Calculated properties

We ran DFT-r2SCAN on RbGeB3O7 in Pna21 and found that its B 2p orbital occupancy per atom is 1.1, its DOS-weighted average of E − E_VBM over occupied B 2p states is -4.81 eV, its O 2p orbital occupancy per atom is 4.9 and its DOS-weighted average of E − E_VBM over occupied O 2p states is -2.75 eV.
We ran DFT-r2SCAN on Ca7Ni4Ge13 in P4/m and found that its Ni 3d orbital occupancy per atom is 8.9, its centroid of the occupied Ni 3d PDOS (E_F = 0) is -2.20 eV, its Ge 4s orbital occupancy per atom is 1.6, its centroid of the occupied Ge 4s PDOS (E_F = 0) is -8.43 eV, its Ge 4p orbital occupancy per atom is 3.1 and its centroid of the occupied Ge 4p PDOS (E_F = 0) is -2.76 eV.
We ran DFT-r2SCAN on Ru6CrTi5 in Immm and found that its Ti 3d orbital occupancy per atom is 2.7, its centroid of the occupied Ti 3d PDOS (E_F = 0) is -2.76 eV, its Cr 3d orbital occupancy per atom is 4.9, its centroid of the occupied Cr 3d PDOS (E_F = 0) is -2.38 eV, its Ru 4d orbital occupancy per atom is 7.4 and its centroid of the occupied Ru 4d PDOS (E_F = 0) is -3.00 eV.
When Fe2ZrHf in P4/mmm is calculated with DFT-r2SCAN, the Hf 5d orbital occupancy per atom is 3.1, the centroid of the occupied Hf 5d PDOS (E_F = 0) is -2.18 eV, the Zr 4d orbital occupancy per atom is 3.2, the centroid of the occupied Zr 4d PDOS (E_F = 0) is -2.19 eV, the Fe 3d orbital occupancy per atom is 6.9 and the centroid of the occupied Fe 3d PDOS (E_F = 0) is -1.51 eV.
When moctezumite (UPbTe2O8) is calculated with r2SCAN+rVV10, the O 2p orbital occupancy per atom is 4.8 and the DOS-weighted average of E − E_VBM over occupied O 2p states is -2.46 eV.
We ran DFT-r2SCAN on Ti5Sb3Se in P63/mcm and found that its Ti 3d orbital occupancy per atom is 3.1, its centroid of the occupied Ti 3d PDOS (E_F = 0) is -1.96 eV, its Sb 5s orbital occupancy per atom is 1.5, its centroid of the occupied Sb 5s PDOS (E_F = 0) is -10.66 eV, its Sb 5p orbital occupancy per atom is 3.7 and its centroid of the occupied Sb 5p PDOS (E_F = 0) is -4.05 eV.
When CsRbZrTe3 in C2/c is calculated with r2SCAN+rVV10, the Cs 5p orbital occupancy per atom is 6.0, the DOS-weighted average of E − E_VBM over occupied Cs 5p states is -8.77 eV, the Rb 4p orbital occupancy per atom is 6.0, the DOS-weighted average of E − E_VBM over occupied Rb 4p states is -11.32 eV, the Zr 4d orbital occupancy per atom is 2.8 and the Te 5s orbital occupancy per atom is 1.8.
We ran r2SCAN+rVV10 on C8H8Cl3N3O4S2 in P-1 and found that its C 2p orbital occupancy per atom is 2.7, its DOS-weighted average of E − E_VBM over occupied C 2p states is -5.68 eV, its H 1s orbital occupancy per atom is 0.6, its DOS-weighted average of E − E_VBM over occupied H 1s states is -7.13 eV, its O 2p orbital occupancy per atom is 4.8 and its DOS-weighted average of E − E_VBM over occupied O 2p states is -3.84 eV.
When Ga2MgBa in Pnma is calculated with DFT-r2SCAN, the Ba 5p orbital occupancy per atom is 6.0, the centroid of the occupied Ba 5p PDOS (E_F = 0) is -13.54 eV, the Ga 4s orbital occupancy per atom is 1.3, the centroid of the occupied Ga 4s PDOS (E_F = 0) is -6.01 eV, the Ga 4p orbital occupancy per atom is 2.9 and the centroid of the occupied Ga 4p PDOS (E_F = 0) is -1.80 eV.
We ran DFT-r2SCAN on Zn7Cu2La3 in R-3m and found that its La 5d orbital occupancy per atom is 2.9, its centroid of the occupied La 5d PDOS (E_F = 0) is -1.89 eV, its La 4f orbital occupancy per atom is 0.2, its centroid of the occupied La 4f PDOS (E_F = 0) is -1.26 eV, its Cu 3d orbital occupancy per atom is 9.8 and its centroid of the occupied Cu 3d PDOS (E_F = 0) is -3.10 eV.
When In6HfSc5 in Immm is calculated with DFT-r2SCAN, the Sc 3d orbital occupancy per atom is 1.9, the centroid of the occupied Sc 3d PDOS (E_F = 0) is -1.48 eV, the Hf 5d orbital occupancy per atom is 3.1, the centroid of the occupied Hf 5d PDOS (E_F = 0) is -1.89 eV, the In 5s orbital occupancy per atom is 1.1 and the centroid of the occupied In 5s PDOS (E_F = 0) is -6.03 eV.
We ran DFT-r2SCAN on InAgPdMg in F-43m and found that its Pd 4d orbital occupancy per atom is 9.5, its centroid of the occupied Pd 4d PDOS (E_F = 0) is -3.10 eV, its Ag 4d orbital occupancy per atom is 9.8, its centroid of the occupied Ag 4d PDOS (E_F = 0) is -5.59 eV, its In 5s orbital occupancy per atom is 1.3 and its centroid of the occupied In 5s PDOS (E_F = 0) is -6.33 eV.
We ran r2SCAN+U on MgFeVP4O14 in P1 and found that its Fe 3d orbital occupancy per atom is 5.6, its DOS-weighted average of E − E_VBM over occupied Fe 3d states is -6.95 eV, its V 3d orbital occupancy per atom is 3.0, its DOS-weighted average of E − E_VBM over occupied V 3d states is -2.03 eV, its P 3p orbital occupancy per atom is 1.1 and its DOS-weighted average of E − E_VBM over occupied P 3p states is -6.69 eV.
When Nb2Rb3AsSe11 in Cc is calculated with r2SCAN+rVV10, the Se 4p orbital occupancy per atom is 4.4 and the DOS-weighted average of E − E_VBM over occupied Se 4p states is -2.31 eV.
We ran r2SCAN+rVV10 on IrLa6P2S3 in C2/m and found that its La 5d orbital occupancy per atom is 2.0, its La 4f orbital occupancy per atom is 0.2, its centroid of the occupied La 4f PDOS (E_F = 0) is -2.49 eV, its Ir 5d orbital occupancy per atom is 8.1, its centroid of the occupied Ir 5d PDOS (E_F = 0) is -2.62 eV and its P 3p orbital occupancy per atom is 3.8.
When Au2PtLa5 in Pbam is calculated with DFT-r2SCAN, the Au 5d orbital occupancy per atom is 9.5 and the centroid of the occupied Au 5d PDOS (E_F = 0) is -4.88 eV.
We ran DFT-r2SCAN on Al5NiZr in P4/mmm and found that its Zr 4d orbital occupancy per atom is 3.5, its centroid of the occupied Zr 4d PDOS (E_F = 0) is -2.82 eV, its Ni 3d orbital occupancy per atom is 8.9, its centroid of the occupied Ni 3d PDOS (E_F = 0) is -3.07 eV, its Al 3p orbital occupancy per atom is 2.2 and its centroid of the occupied Al 3p PDOS (E_F = 0) is -4.05 eV.
When NiSi64 in P-43m is calculated with DFT-r2SCAN, the Ni 3d orbital occupancy per atom is 9.1, the DOS-weighted average of E − E_VBM over occupied Ni 3d states is -1.41 eV, the Si 3p orbital occupancy per atom is 2.8 and the DOS-weighted average of E − E_VBM over occupied Si 3p states is -3.75 eV.
We ran r2SCAN+U on CsRbNpO4 in I4mm and found that its Np 5f orbital occupancy per atom is 3.6, its DOS-weighted average of E − E_VBM over occupied Np 5f states is -1.44 eV, its O 2p orbital occupancy per atom is 4.7 and its DOS-weighted average of E − E_VBM over occupied O 2p states is -2.06 eV.
When AgPd4La2Sb3 in P-4m2 is calculated with DFT-r2SCAN, the La 5d orbital occupancy per atom is 2.1, the centroid of the occupied La 5d PDOS (E_F = 0) is -2.38 eV, the La 4f orbital occupancy per atom is 0.2, the centroid of the occupied La 4f PDOS (E_F = 0) is -1.81 eV, the Pd 4d orbital occupancy per atom is 9.4 and the centroid of the occupied Pd 4d PDOS (E_F = 0) is -3.27 eV.
We ran r2SCAN+rVV10 on UCoTlSe3 in Cmcm and found that its Tl 6s orbital occupancy per atom is 1.9, its DOS-weighted average of E − E_VBM over occupied Tl 6s states is -5.01 eV, its Tl 6p orbital occupancy per atom is 0.9, its Co 3d orbital occupancy per atom is 7.6, its DOS-weighted average of E − E_VBM over occupied Co 3d states is -2.01 eV and its U 6d orbital occupancy per atom is 2.5.
We ran DFT-r2SCAN on Zn6Sc2Ca in P6/mmm and found that its Sc 3d orbital occupancy per atom is 2.2, its centroid of the occupied Sc 3d PDOS (E_F = 0) is -1.55 eV, its Zn 3d orbital occupancy per atom is 10 and its centroid of the occupied Zn 3d PDOS (E_F = 0) is -7.25 eV.
When AlZn4Ag3La2 in P-4m2 is calculated with DFT-r2SCAN, the La 5d orbital occupancy per atom is 2.4, the centroid of the occupied La 5d PDOS (E_F = 0) is -2.00 eV, the La 4f orbital occupancy per atom is 0.2, the centroid of the occupied La 4f PDOS (E_F = 0) is -1.48 eV, the Ag 4d orbital occupancy per atom is 9.8 and the centroid of the occupied Ag 4d PDOS (E_F = 0) is -5.24 eV.
When CdCs6F8 in R-3 is calculated with DFT-r2SCAN, the Cs 5p orbital occupancy per atom is 5.9, the DOS-weighted average of E − E_VBM over occupied Cs 5p states is -5.44 eV, the Cd 4d orbital occupancy per atom is 10, the DOS-weighted average of E − E_VBM over occupied Cd 4d states is -4.77 eV, the F 2p orbital occupancy per atom is 5.8 and the DOS-weighted average of E − E_VBM over occupied F 2p states is -0.73 eV.